Compound  Space group  experiment  Method  Remark  Result
CoO(OH)  Cmc21  -  HSE06+D3  -  magnetic moment 0.00 μ_B/atom
Na6C4N4  Fmmm, No. 69  -  r2SCAN  -  heat of formation -0.37 eV atom⁻¹
Mo2VN3  P6_3/mmc, No. 194  -  r2SCAN  -  K0 323 GPa
Al2BeC2  R-3m, No. 166  -  PBE  -  magnetic moment 0.00 μ_B/atom
half-Heusler SnIrNb  -  -  r2SCAN  -  cell volume per atom 19.9 A^3/atom
HoN  Fm-3m  saturation moment per atom 4.6 μB (0 K)  r2SCAN  4f moments left out  magnetic moment 0.00 μ_B/atom
hexagonal FeRbBr3  P6_3/mmc, No. 194  -  r²SCAN+rVV10  -  heat of formation -1.25 eV atom⁻¹
Ta2PbCs2O7  Fmm2, No. 42  -  an optimally tuned hybrid with spin-orbit coupling  -  calculated band gap Eg 4.51 eV